First-principles data

* amorphous Ge2Sb3Se5: r2SCAN+rVV10 (remark: a learned potential made the glass) mass density (ρ) 5.056 g/cm3, Young's modulus 22.7 GPa, average coordination number 2.76, average bond length 2.582 Å, energy of formation from the elements -0.124 eV per atom
* amorphous SbTeSe (atomic ratio Sb:Te:Se = 40:15:45): r²SCAN (remark: a learned potential made the glass) low-frequency dielectric constant 31.3
* amorphous La–Zr–Ba–O (19.9 at.% La, 10.4 at.% Zr, 9.6 at.% Ba and 60.2 at.% O): r2SCAN+rVV10 (remark: a learned potential made the glass) mass density (ρ) 5.747 g/cm3, Young's modulus 66.9 GPa, ⟨CN_cation⟩ 6.18, average bond length 2.439 Å, energy of formation from the elements -3.54 eV per atom
* amorphous Al47Hf36W17 oxide: r2SCAN+rVV10 (remark: a learned potential made the glass) mass density (ρ) 6.358 g/cm3, Young's modulus 117 GPa, ⟨CN_cation⟩ 5.27, average bond length 1.939 Å, energy of formation from the elements -3.16 eV per atom
* amorphous GeAsSbTe (atomic ratio Ge:As:Sb:Te = 6:44:13:37): r2SCAN with HSE06's shift (remark: a learned potential made the glass; this method failed a lab check: Tauc gap, between like materials) calculated Tauc gap 0.724 eV
* amorphous Si28.8Al5.5O65.8: r2SCAN with HSE06's shift (remark: a learned potential made the glass) calculated Tauc gap 7.08 eV, n (λ = 633 nm) 1.489
* amorphous Si–Ca–Zn–O (23.1 at.% Si, 11.9 at.% Ca, 3.5 at.% Zn and 61.5 at.% O): r²SCAN (remark: a learned potential made the glass) low-frequency dielectric constant 7.26
* amorphous La37.4Ba3.3O59.3: r²SCAN (remark: a learned potential made the glass) low-frequency dielectric constant 24.4